formula; symmetry; functional; optical dielectric constant (real part, 633 nm); imaginary part of the dielectric function at 633 nm
Y4Ni2In5; P2/m; r2SCAN; -3.8; 15